| compound | space group | case | method | remark | mean atomic volume [Å³/atom] |
|---|---|---|---|---|---|
| Lu$_2$Sc$_6$SbAs$_7$ | #44 | [010] axis strained uniaxially by +2% | r²SCAN | - | 22.1 |
| FeCu$_4$CoAl$_6$ | #38 | - | GGA-PBEsol | - | 12.3 |
| BaMnFeP2O8 | R3 | - | r²SCAN | not the ground state | 12.5 |
| In$_3$Ga$_4$SbAs$_6$ | #8 | +1% (001) biaxial strain | PET-OMat-S (machine-learned potential) | - | 27.5 |